{"compound": "Pb2Si3", "space_group": "R-3m", "method": "r²SCAN", "remark": "metallic, and in good metals electrons carry most of the heat; the lattice part leaves out scattering by electrons, so may be too high", "frequency of the lowest Γ-point optical mode (negative values denote imaginary frequencies) [cm-1]": 28.95, "Tr(κ_L)/3 at 300 K [W/(m·K)]": 14.59, "κ_L (⊥ c, 300 K) [W/(m·K)]": 17.29, "c-axis lattice thermal conductivity at 300 K [W/(m·K)]": 9.199, "κ_l,avg (300 K, no isotope scattering) [W/(m·K)]": 14.84}